First-principles data

With LDA, we obtain for MnZnSn intermetallic in P4/nmm (at the lattice parameters of MnZnGe) a net moment of 0.7 μB per atom.